[scalar-relativistic PBE0] isolated system of one neutral titanium atom and one neutral cadmium atom, pair energy minus the sum of the isolated-atom energies, lowest state found (remark: not checked against measurements): E_int at R = 1.3 Å = 41.73 eV, E_int at R = 1.4 Å = 28.69 eV, E_int at R = 1.5 Å = 19.90 eV, E_int at R = 1.6 Å = 13.67 eV, E_int at R = 1.8 Å = 6.455 eV, E_int at R = 2 Å = 2.906 eV
[scalar-relativistic r2SCAN] an isolated pair of neutral Li and Nb atoms, lowest electronic state found, relative to the separate atoms (remark: not checked against measurements): E_int at R = 0.8 Å = 68.05 eV, E_int at R = 0.9 Å = 43.92 eV, E_int at R = 1 Å = 28.45 eV, E_int at R = 1.1 Å = 18.56 eV, E_int at R = 1.2 Å = 12.33 eV, E_int at R = 1.3 Å = 8.422 eV
[scalar-relativistic ωB97M-V] isolated system of one neutral manganese atom and one neutral tin atom, pair energy minus the sum of the isolated-atom energies, lowest state found (remark: not checked against measurements): E_int at R = 2.2 Å = -0.130 eV, E_int at R = 2.4 Å = -0.793 eV
[scalar-relativistic PBE0] isolated system of one neutral ruthenium atom and one neutral antimony atom, pair energy minus the sum of the isolated-atom energies, lowest state found (remark: not checked against measurements): E_int at R = 1.4 Å = 45.13 eV, E_int at R = 1.5 Å = 28.39 eV, E_int at R = 1.6 Å = 17.37 eV, E_int at R = 1.8 Å = 5.216 eV, E_int at R = 2 Å = 0.204 eV, E_int at R = 2.2 Å = -1.514 eV
[scalar-relativistic PBE0] an isolated pair of neutral Ti and Pd atoms, lowest electronic state found, relative to the separate atoms (remark: not checked against measurements): E_int at R = 0.6 Å = 971.8 eV, E_int at R = 0.7 Å = 541.7 eV, E_int at R = 0.8 Å = 309.4 eV, E_int at R = 0.9 Å = 183.4 eV, E_int at R = 1 Å = 111.8 eV, E_int at R = 1.1 Å = 68.67 eV
[scalar-relativistic ωB97M-V] isolated system of one neutral potassium atom and one neutral gold atom, pair energy minus the sum of the isolated-atom energies, lowest state found (remark: not checked against measurements): E_int at R = 1.3 Å = 42.98 eV, E_int at R = 1.4 Å = 28.17 eV, E_int at R = 1.5 Å = 18.39 eV, E_int at R = 1.6 Å = 11.89 eV, E_int at R = 1.8 Å = 4.552 eV, E_int at R = 2 Å = 1.015 eV
[scalar-relativistic CCSD(T)] isolated system of one neutral boron atom and one neutral manganese atom, pair energy minus the sum of the isolated-atom energies, lowest state found (remark: not checked against measurements): E_int at R = 0.35 Å = 750.8 eV, E_int at R = 0.4 Å = 537.3 eV, E_int at R = 0.45 Å = 396.5 eV, E_int at R = 0.5 Å = 296.7 eV, E_int at R = 0.6 Å = 165.8 eV, E_int at R = 0.7 Å = 92.41 eV
[scalar-relativistic PBE0] isolated system of one neutral fluorine atom and one neutral yttrium atom, pair energy minus the sum of the isolated-atom energies, lowest state found (remark: not checked against measurements): E_int at R = 1 Å = 47.33 eV, E_int at R = 1.1 Å = 27.33 eV, E_int at R = 1.2 Å = 14.65 eV, E_int at R = 1.3 Å = 6.355 eV, E_int at R = 1.4 Å = 0.895 eV, E_int at R = 1.5 Å = -2.620 eV
[scalar-relativistic ωB97M-V] isolated system of one neutral boron atom and one neutral zirconium atom, pair energy minus the sum of the isolated-atom energies, lowest state found (remark: not checked against measurements): E_int at R = 0.4 Å = 848.7 eV, E_int at R = 0.45 Å = 614.4 eV, E_int at R = 0.5 Å = 455.7 eV, E_int at R = 0.6 Å = 266.1 eV, E_int at R = 0.7 Å = 162.0 eV, E_int at R = 0.8 Å = 98.54 eV
[scalar-relativistic PBE0] isolated system of one neutral neon atom and one neutral niobium atom, pair energy minus the sum of the isolated-atom energies, lowest state found (remark: not checked against measurements): E_int at R = 1.8 Å = 2.079 eV, E_int at R = 2 Å = 0.807 eV, E_int at R = 2.2 Å = 0.336 eV, E_int at R = 2.4 Å = 0.163 eV, E_int at R = 2.6 Å = 0.093 eV
[scalar-relativistic MP2] isolated system of one neutral rubidium atom and one neutral technetium atom, pair energy minus the sum of the isolated-atom energies, lowest state found (remark: not checked against measurements; less sure, as one determinant describes the pair poorly): E_int at R = 2.4 Å = 0.800 eV, E_int at R = 2.6 Å = 0.232 eV, E_int at R = 2.8 Å = -0.114 eV
[scalar-relativistic MP2] isolated system of one neutral boron atom and one neutral niobium atom, pair energy minus the sum of the isolated-atom energies, lowest state found (remark: not checked against measurements): E_int at R = 0.9 Å = 56.87 eV, E_int at R = 1 Å = 33.75 eV, E_int at R = 1.1 Å = 19.39 eV, E_int at R = 1.2 Å = 10.50 eV, E_int at R = 1.3 Å = 4.535 eV, E_int at R = 1.4 Å = 0.858 eV
[scalar-relativistic PBE0] an isolated pair of neutral W and Pt atoms, lowest electronic state found, relative to the separate atoms (remark: not checked against measurements; lacks spin-orbit coupling, which matters here): E_int at R = 1.8 Å = 1.562 eV, E_int at R = 2 Å = -2.370 eV, E_int at R = 2.2 Å = -3.433 eV
[scalar-relativistic r2SCAN] isolated system of one neutral krypton atom and one neutral technetium atom, pair energy minus the sum of the isolated-atom energies, lowest state found (remark: not checked against measurements): E_int at R = 0.3 Å = 9580.4 eV, E_int at R = 0.35 Å = 6405.5 eV, E_int at R = 0.4 Å = 4507.8 eV, E_int at R = 0.45 Å = 3256.7 eV, E_int at R = 0.5 Å = 2322.1 eV, E_int at R = 0.6 Å = 1263.4 eV
[scalar-relativistic ωB97M-V] isolated system of one neutral strontium atom and one neutral platinum atom, pair energy minus the sum of the isolated-atom energies, lowest state found (remark: not checked against measurements; lacks spin-orbit coupling, which matters here): E_int at R = 1.1 Å = 147.5 eV, E_int at R = 1.2 Å = 92.10 eV, E_int at R = 1.3 Å = 57.42 eV, E_int at R = 1.4 Å = 35.38 eV, E_int at R = 1.5 Å = 21.27 eV, E_int at R = 1.6 Å = 12.25 eV
[scalar-relativistic MP2] isolated system of one neutral lithium atom and one neutral cobalt atom, pair energy minus the sum of the isolated-atom energies, lowest state found (remark: not checked against measurements): E_int at R = 0.07 Å = 10045.7 eV, E_int at R = 0.1 Å = 5902.4 eV, E_int at R = 0.125 Å = 4137.4 eV, E_int at R = 0.15 Å = 3040.2 eV, E_int at R = 0.2 Å = 1770.8 eV, E_int at R = 0.25 Å = 1093.0 eV